According to AM05, Hf$_{9}$NbO$_{3}$Ta$_{2}$ [P$\bar{3}$m1] (remark: doubtful: it includes the strain energy of another functional's geometry) has an energy of mixing from Hf3NbO and Hf3TaO in the Pm-3m structure of -0.251 meV/atom.

According to MGGAC, the (10-10) surface of MgFe2 [P63/mmc] (8.3 Å film) has a magnetic moment of 1.78 μB per atom.

According to vdW-DF-cx, a neutral P-on-V antisite (14-fold site) in V5B2P [I4/mcm] (32-atom cell) has a density of states within about 0.4 eV of the Fermi level of 0.465 states/eV per atom.

According to SG4, the (010) surface of Sn2GeSi [Ama2] (12.1 Å film, hydrogen-capped) has an ionization energy of 4.16 eV.

According to DFT-LDA, the (010) surface of TlHfS2F [P21/m] (12.7 Å film) has a calculated band gap of 1.22 eV.

According to SCAN+rVV10, substitutional lead on the silver site (Pb$_\text{Ag}$) (site 2 of 2) in Ag$_{2}$AlSbTe$_{4}$ [I$\bar{4}$] (1 in 10) (remark: doubtful: it includes the strain energy of another functional's geometry) has a substitution energy of 0.82 eV.

At the vdW-DF-cx level, a neutral tantalum monovacancy (V$_\text{Ta}$) in Se$_{10}$Sn$_{3}$Ta$_{2}$ [P$\bar{1}$] (30-atom cell, from the pure elements) (remark: doubtful: it includes the strain energy of another functional's geometry) shows a formation energy of 3.62 eV.

At the HSE level, the Au$_{2}$CuSc$_{3}$(101) surface [P4/mmm] (12.6 Å film) (remark: doubtful) shows a work function of 3.43 eV.

According to HSE, NiPd5Sn8 [P1] has a density of states within about 0.4 eV of the Fermi level of 0.323 states/eV per atom.

According to r2SCAN+D3(BJ), a neutral zirconium monovacancy (V$_\text{Zr}$) (site 2 of 3) in P$_{2}$Se$_{4}$Zr$_{5}$ [C2/m] (33-atom cell) has a density of states within about 0.4 eV of the Fermi level of 0.372 states/eV per atom.

At the GGA-PBEsol level, Hf$_{2}$LaO$_{14}$Y$_{3}$Zr$_{2}$ [C2/m] (remark: doubtful) shows a hole mass (harmonic mean over directions) of 0.799 m_e.

According to r2SCAN+D3(BJ), RhS$_{4}$Sb$_{3}$Se$_{4}$ [C2/m] has a density of 5.392 g/cm³, a mean distance to the nearest neighbour of 2.526 Å, a lattice constant a of 12.57 Å, a lattice constant b of 7.373 Å, a lattice constant c of 7.389 Å and a β of the conventional cell of 124.9 °.

According to r²SCAN, a neutral zinc-on-palladium antisite (Zn$_\text{Pd}$) (next to 8 Pd and 4 Zn) in AsPd$_{8}$Zn$_{2}$ [Immm] (33-atom cell) has a mean outward shift of the defect site's first shell of neighbours of -0.033 Å and a largest shift of a host atom of 0.193 Å.

According to PBEsol+DMFT, O$_{4}$TiV [P2$_{1}$/m] has a calculated band gap of 0.69 eV.

At the GGA-PBEsol level, a neutral chromium-on-manganese antisite (Cr$_\text{Mn}$) in CrMn$_{2}$Si [P4/mmm] (32-atom cell) shows a density of states within about 0.4 eV of the Fermi level of 0.788 states/eV per atom.

At the HSE level, a slab model of the (100) surface of Al$_{2}$CaSe$_{4}$ (about 7 Å thick (on the ordered crystal's own axes)) shows an ionization energy of 6.85 eV.